Calculations on K2 Pd1 Te2 (Immm) with r²SCAN+rVV10 yield a distance to the next valence band of 0.14 eV.
Calculations on Ir1 Pd3 Sb4 Sr2 (P-4m2) with r2SCAN meta-GGA yield a colour CIELAB (L*) of 72, a colour CIELAB (a*) of 8, a colour CIELAB (b*) of 13 and a colour CIELAB (C*) of 15.
Calculations on Ba2 Ga2 O6 Sr1 (I4/mmm) with r2SCAN meta-GGA yield a gap slope with pressure of 37.9 meV/GPa, a calculated gap slope with log volume of -4.21 eV, a calculated least direct gap slope with log volume of -4.26 eV and a hydrostatic bulk modulus of 111 GPa.
With r2SCAN meta-GGA, we obtain for Ag2 Au1 Mg3 Sc2 (P-4m2) an absorption of a small sphere in water (400 to 700 nm) of 26 μm²/μm³ and an absorption of a small sphere in water (700 to 1350 nm) of 6.6 μm²/μm³.